First-principles data

monoclinic Zn2Sb2O7 [#12] / r2SCAN / mean atomic volume 14.2 Å3/atom
orthorhombic TaNb2W5 [#63] / r2SCAN / E_form -0.07 eV/atom